Calculated properties

r2SCAN gives a Heusler Ni2TiGa(111) slab (top layer a half-occupied layer of Ni, then Ga) a work function Φ of 4.27 eV. r2SCAN gives a LaMgFe2Al7(010) slab [#55] (top layer Al, then LaAl2) a work function Φ of 3.85 eV. r2SCAN gives a BaRhIn2(100) slab [#63] (top layer BaRhIn2, then BaRhIn2) a work function Φ of 3.40 eV. r2SCAN+rVV10 gives an AgCuHgSnTe4(001) slab [#82] (top layer HgSn, then 2 Te) a work function Φ of 4.28 eV. r2SCAN gives a Ni2AlO4(100) slab [#227] (top layer Ni2O4, then Al) a work function Φ of 5.56 eV. r2SCAN gives an AlMo4S8(311) slab [#216] (top layer Mo (out of AlMo), then 2 S and Mo) a work function Φ of 4.05 eV. r2SCAN predicts that a EuHg(110) slab [#221] (top layer EuHg, then EuHg) has a work function Φ of 2.96 eV. r2SCAN predicts that a MgHf2Zn3(101) slab [#123] (top layer HfZn, then HfZn) has a work function Φ of 4.10 eV. r2SCAN predicts that a V5MoFe2(110) slab [#139] (top layer V2Fe2, then V3Mo) has a work function Φ of 4.53 eV. r2SCAN gives a Sc2Mg2Ag2AuZn(101) slab [#115] (top layer a half-occupied layer of Ag, then 2 Mg) a work function Φ of 3.55 eV. r2SCAN gives a SrCaCuSi3(010) slab [#69] (top layer SrCa, then CuSi3) a work function Φ of 3.35 eV. r2SCAN predicts that a Zr2Co3Ir(0001) slab [#166] (top layer Zr, then Ir) has a work function Φ of 3.93 eV. r2SCAN predicts that a Pd5GaP(001) slab [#123] (top layer 2 Pd, then P) has a work function Φ of 5.04 eV. r2SCAN gives a Ca3Au2Ga4(001) slab [#12] (top layer Au, then CaGa) a work function Φ of 3.71 eV. r2SCAN gives a NiAs-type NbS(10-11) slab [#194] (top layer S, then Nb) a work function Φ of 4.26 eV. r2SCAN predicts that a TiNbIr2(100) slab [#123] (top layer TiNb, then 2 Ir) has a work function Φ of 3.78 eV. r2SCAN predicts that the (111) surface of TmNi4Au [F-43m] (ending in 3 Ni over Tm) has a work function Φ of 4.80 eV. r2SCAN gives a Sc3MgIn4(101) slab [#139] (top layer In, then Sc, In, Sc, In and Sc) a work function Φ of 4.16 eV. r2SCAN gives an AuCu3-type UIn3(110) slab (top layer a half-occupied layer of In, then UIn) a work function Φ of 3.86 eV. r2SCAN predicts that a Sc16O15(0001) slab [#166] (top layer a half-occupied layer of Sc, then 4 O) has a work function Φ of 3.92 eV. r2SCAN predicts that a Fe4Al3Ge(110) slab [#123] (top layer Fe4Al3Ge, then Fe4Al3Ge) has a work function Φ of 4.54 eV. r2SCAN gives the (11-20) surface of La3NiIr2Zn3 [P-62m] (ending in 2 Zn over NiIr2) a work function Φ of 4.07 eV. r2SCAN gives a Li2LaTa2O7(001) slab [#139] (top layer a half-occupied layer of Li, then O) a work function Φ of 1.11 eV. r2SCAN predicts that a colusite Cu13Ge3MoS16(111) slab (top layer Cu13Ge3, then 16 S) has a work function Φ of 4.71 eV.